Q: What does HSE06 on r²SCAN+rVV10 geometries give for the AbC BcA stacking configuration of parallel bilayer HfSe₂ (anion positions in capital letters, lowest atomic plane first) (remark: not checked against measurements)?
A: The calculated band gap is 1.16 eV.